| Formula | Symmetry | Case | Theory | Remark | Result |
|---|---|---|---|---|---|
| initially bare α-Al2O3(1-102), after replacing 12.3 O per nm² by S | - | reaction O(surface) + H2S(g) → S(surface) + H2O(g), 1.22 nm² cell | RPBE//r²SCAN+rVV10 | not checked against measurements; a rebuilt layer, which a real surface needn't reach | coverage-averaged reaction energy, 0 → this coverage 0.58 eV; mean ΔE<sub>rxn</sub> from 8.2 nm⁻² up to this coverage 0.90 eV |
| elementary step Al(CH<sub>3</sub>)Cl* + * → Al(CH<sub>3</sub>)* + Cl* on Ni(111) | - | - | harmonic transition-state theory on r²SCAN+rVV10//rev-vdW-DF2 | the same calculation in rev-vdW-DF2 missed its lab check on barriers; the saddle is mainly another motion than the bond's breaking | log10 k<sub>fwd</sub> (s⁻¹) at 200 °C 11.8; log10 k<sub>fwd</sub> (s⁻¹) at 300 °C 11.9; log10 k<sub>fwd</sub> (s⁻¹) at 400 °C 12.0; lg(k<sub>rev</sub>/s⁻¹) at 300 °C, site-normalised, unit coverages 9.7 |
| interstitial chlorine in amorphous indium gallium zinc oxide (In:Ga:Zn = 1:4:1) | - | Fermi level at the conduction band minimum, against ½Cl2 | DD-PBE0 | a learned potential made the glass; not checked against measurements | standard deviation of the site-dependent formation energy for the charge state q = -1 0.56 eV |
| In-Zn-O in the amorphous phase (In:Zn at. ratio 1:1) | - | O atom (of a hydroxyl; neighbours Zn at 2.18 Å (which has 5 O), In at 2.24 Å (5 O), In at 2.25 Å (5 O); H at 0.986 Å; 0.99 Å from the defect) at interstitial H (charge +1; as a hydroxyl; nearest metals Zn at 2.3 Å, Zn at 2.3 Å, Zn at 2.6 Å, In at 2.6 Å and In at 2.8 Å) | r²SCAN with half a core hole | such values missed their lab check; a learned potential made the glass | defect-induced shift of the same atom's O K-edge onset 1.76 eV; change in oxygen K-edge X-ray absorption centroid energy from that of the same atom without the defect 1.48 eV |
| adsorbate-free Pt (111) facet | - | surface Pt atom (bonded to H and 9 Pt; 0.1 Å above the adsorbate-free surface's top heavy atom) beside the adsorbed product of the step NH2* → NH* + H* (earlier: NH2 is adsorbed alone), coverage 0.94 per nm² | r²SCAN on r²SCAN+rVV10 geometries | the program warned about the relaxation's electronic state; the product may have lower forms | Bader atomic charge q(Pt) in the electronic ground state -0.05 e; q<sub>Bader</sub>(Pt) with the core hole (hole charge included) -0.04 e |
| monoclinic hafnium dioxide | No. 14 | (F<sub>O</sub>–Zr<sub>Hf</sub>) defect complex, charge 0, spin 1/2, on the O site with 3 Hf at a mean 2.08 Å, about C1 symmetry, nucleus: Hf with 7 O at 2.05 to 2.28 Å, 3.57 Å from the atom with the most spin | DD-PBE0 on HSE06 geometries | - | ∫(ρ↑ − ρ↓) dV over the atom's Voronoi cell 0.011 electrons |
| 4H-SiC | P63mc | P on Si's site next to vanadium (V, which isn't a vacancy) on Si's site, in its lowest form at each charge | HSE06 | the pair may not be bound; not checked against measurements | charge-state transition level (2+/+) referenced to the VBM 0.54 eV; pressure dependence of the (+2/+1) level above E<sub>V</sub>, d(E<sub>T</sub> − E<sub>V</sub>)/dP 10 meV/GPa; d[E<sub>C</sub> − ε(+2/+1)]/dP -8 meV/GPa |
| Sn diffusion along the (10-12)[1-210] symmetric tilt grain boundary in hcp Ru | - | - | PBEsol | the same calculation in r2SCAN missed its lab check | activation energy for migration of the Sn–vacancy pair on Ru sites along [1-210] 2.85 eV; activation energy for migration of the Sn–vacancy pair on Ru sites along [10-1-1] 3.41 eV |
| protonolysis reaction Al(C<sub>2</sub>H<sub>5</sub>)(CH<sub>3</sub>O)<sub>2</sub>(g) + CH<sub>3</sub>OH(g) → Al(CH<sub>3</sub>O)<sub>3</sub>(g) + C<sub>2</sub>H<sub>6</sub>(g) | - | - | ωB97X-D3(BJ) | - | Al–O internuclear separation for the new bond in the first-listed product 1.68 Å; first-product Mayer bond order for the newly created Al–O bond 1.18; charge on Al in the first product from Hirshfeld population analysis 0.71 e; r(H–C) for the bond formed in the second product 1.10 Å; Mayer bond index for the H-C bond formed in the second product 0.98 |
| Ga dangling bond with three N back-bonds plus an added F atom near the interface between Si<sub>3</sub>N<sub>4</sub> and the polar faces of GaN | - | 0.6 Å into the GaN from interface 1, the Ga face, (0001), of GaN against Si3N4 | HSE06 | one site in one model; shallow levels aren't counted; a lower structure may be missing; the passivant also bonds to other atoms; the carrier is trapped on other atoms nearby | stable charge state at the VBM of GaN 2 e; stable defect charge state at E<sub>F</sub> = E<sub>C</sub> of GaN 0.00 e |
| HfZrO4 | P21 | interstitial Co, an ordered alloy | r²SCAN with HSE06 band edges | a lower state may be missing; such peaks were too low in GaN | E<sub>em</sub> (radiative e⁻ capture, initial charge +2) 1.90 eV |
| dissociation of adsorbed CH<sub>3</sub>CH<sub>2</sub>I into adsorbed C<sub>2</sub>H<sub>5</sub> and I on CH<sub>2</sub>CHCH<sub>2</sub>-precovered Rh(111) (3.0 CH<sub>2</sub>CHCH<sub>2</sub> per nm²) | - | 1.01 nm² cell | rev-vdW-DF2 | - | C-I bond length in the transition state (breaking bond) 2.85 Å; ν<sub>imag</sub> of the transition state (magnitude, slab frozen) 251 cm-1; transition-state net Bader charge of the adsorbate -0.04 e; ΔE<sub>ZPE</sub>‡ for the forward reaction -0.05 eV |
| amorphous SrTiO<sub>3</sub> network | - | reaction Sr-O + H2 → Sr-H + H-O of one molecule with one Sr-O bond, at one 2.47 Å bond picked for a low product, with the attacked Sr bonded to 8 O, and the leaving O to 1 Ti and 2 Sr at angles of 102° and 117° to the bond | r²SCAN+rVV10 | this method missed its lab check on reaction energies; a learned potential made the glass; other bonds change too; the search is unsure in glasses with a metal; reducing the cations instead may be far more favourable; the attacked bond doesn't fully break | reaction free energy ΔG (T = 25 °C, p = 1 bar for each gas) 0.61 eV; reaction free energy ΔG (T = 400 °C, p = 1 bar for each gas) 1.10 eV; reaction free energy ΔG (T = 900 °C, p = 1 bar for each gas) 1.75 eV |
| [Mn(C<sub>2</sub>H<sub>8</sub>N<sub>2</sub>)(OH)(H<sub>2</sub>O)<sub>2</sub>]⁺(aq) | - | distorted trigonal bipyramidal, sextet, ligand bound by 2 amine N; ligand, in any protonation state: ethylenediamine | B3LYP-D4/C-PCM with no outer waters | - | largest harmonic vibrational wave number ν̃ 3834 cm-1 |
| wurtzite gallium mononitride | - | (O<sub>N</sub>–Vac<sub>N</sub>) defect complex, net spin 1 μB at charge +1 and 0 μB at charge 0 | HISS | such barriers missed their lab check, and real ones can be far lower | classical barrier for electron capture at charge state +1 (configuration-coordinate diagram) 0.01 eV; Marcus electron-capture barrier, q = +1 0.01 eV; classical hole capture barrier at charge 0 from the configuration coordinate diagram 1.63 eV; nonradiative hole capture barrier in the Marcus approximation, charge state 0 before capture 1.38 eV |
| monoclinic zirconium oxide | No. 14 | point defect Cl<sub>O</sub>, on the O site with 3 Zr neighbours at a mean 2.09 Å, net spin 1 μB at charge 0 and 0 μB at charge -1 | HISS | a lower electronic state was found; such values missed their lab check | energy released on relaxing charge state 0 from the equilibrium geometry of charge state -1 to its own 0.71 eV; Huang-Rhys parameter for charge state 0, from the relaxed geometry of charge state -1 14; accepting-mode phonon energy ħΩ for charge state 0, along the 0/-1 configuration coordinate 39 meV; energy released on relaxing charge state -1 from the equilibrium geometry of charge state 0 to its own 0.56 eV; Huang-Rhys parameter for charge state -1, from the relaxed geometry of charge state 0 11; accepting-mode phonon energy ħΩ for charge state -1, along the 0/-1 configuration coordinate 38 meV |
| H-covered Ge(110) with one adatom bound to each topmost Ge | - | etch step (*Ge)(*GeH)2Ge• + XeF2(g) → (*Ge)(*GeH)2GeF + XeF(g) (the dangling bond taking F from XeF2), 1.36 nm² cell | r²SCAN+rVV10 | other bonds change too | zero-point energy correction to the reaction energy from separated reactants to separated products -0.02 eV |
| amorphous InGaZnO4 with 6.9 OH per nm² | - | band of the Ga-O stretch of O bonded to Ga and Si (mixed with the Si-O stretch of O bonded to Ga and Si; one mode per cell) at the reacting site after the step O-H* + SiH3(NiPr2) → O-SiH3* + HNiPr2, 1.2 nm² cell | PBEsol | one small patch, and a learned potential made the glass; the product may have lower forms | ⟨d⟩ of the stretching bonds 1.796 Å |
| gaseous Mo(CO)(PH3) | - | name: carbonyl(phosphine)molybdenum | G0W0@ωB97X-D3(BJ)//ωB97X-D3(BJ) | not checked against measurements; a ground state's spin is unsure | vertical ionization energy from occupied level 1 (counted from the HOMO, degenerate levels as one) 6.3 eV; vertical ionization energy from occupied level 2 (counted from the HOMO, degenerate levels as one) 6.7 eV; vertical ionization energy from occupied level 3 (counted from the HOMO, degenerate levels as one) 6.8 eV; vertical ionization energy from occupied level 4 (counted from the HOMO, degenerate levels as one) 7.0 eV; vertical ionization energy from occupied level 5 (counted from the HOMO, degenerate levels as one) 7.2 eV; vertical ionization energy from occupied level 6 (counted from the HOMO, degenerate levels as one) 11.2 eV |
| O vacancy with added NH near the interface of amorphous HfO<sub>2</sub> on amorphous In<sub>2</sub>O<sub>3</sub> | - | 1.0 Å into the amorphous HfO2 from interface 1 | TASK | one site in one model; shallow levels aren't counted; the passivant doesn't stay bonded at the defect; the defect moves or rebonds away from this site; a nearby site is lower; a lower state of another sort isn't counted; includes a wider rearrangement of the stack; a more oxidized form may be more stable; its depth differs with its charge | stable charge state at the VBM of amorphous In<sub>2</sub>O<sub>3</sub> 6 e |
| hydroxylated α-cristobalite SiO<sub>2</sub>(101) (single silanols, 4.9 OH/nm²) | - | band of the antisymmetric C-H stretch of CH3 bonded to N (the higher in wavenumber of 2 such; 4 modes per cell) at the reacting site after the step O-SiMe3* + SiH(NMe2)3 → O-SiH(NMe2)2* + SiMe3(NMe2) (earlier: SiMe3(NMe2) binds at O-H and loses NMe2 as HNMe2), 1.6 nm² cell | PBEsol | not checked against measurements; the product may have lower forms | IR band intensity per simulation cell (electric field along the surface normal) 6.1 km/mol |
| YAG (yttrium aluminium garnet) | No. 230 | point defect Sr<sub>Y</sub> | HSE06 | a charge may not be stable; the host's gap may be too narrow; not checked against measurements | charge-state transition level (+/-) referenced to the VBM 0.87 eV; charge-state transition level (+/-) under the CBM 5.42 eV |
| Ru(CO)<sub>4</sub>* dissociation into Ru(CO)<sub>3</sub>* and CO* on the Al/Ru-terminated RuAl(110) surface | - | - | harmonic transition-state theory on rev-vdW-DF2 | this method missed its lab check on barriers; the barrier may be far too high, as the path may not begin at the reactant's lowest pose; it probably has a faster way to split; the saddle is mainly another motion than the bond's breaking; further bonds break past the saddle | lg(k<sub>rev</sub>/s⁻¹) at 300 °C, site-normalised, unit coverages 8.4; log₁₀ of the surface reaction probability per collision from the gas phase at 300 °C 0.0 |
| gaseous Si(vinyl)Cl | - | name: chloro(vinyl)silicon | G0W0@ωB97X-D3(BJ)//ωB97X-D3(BJ) | - | vertical ionization energy from occupied level 7 (counted from the HOMO, degenerate levels as one) 15.8 eV; vertical ionization energy from occupied level 8 (counted from the HOMO, degenerate levels as one) 17.0 eV; vertical ionization energy from occupied level 9 (counted from the HOMO, degenerate levels as one) 19.6 eV |